Simulation summary

formula; symmetry; observed; theory; formation energy [eV per atom]
NiCu; Pm-3m; -; GGA-PBE; 0.08
HfCl3; C2/m; HfCl3 (phase not stated): formation enthalpy -195 kcal/mol (298 K); rev-vdW-DF2; -1.82